formula; space group; method; remark; result
ordered CdS0.6Te0.4; No. 44; DFT-PBEsol; doubtful: the gap is so narrow that the bands may be inverted; harmonic average of the effective mass of holes over crystal directions 0.418 mₑ
TaNbV3; No. 8; HSE12s; -; calculated band gap Eg 0.0 eV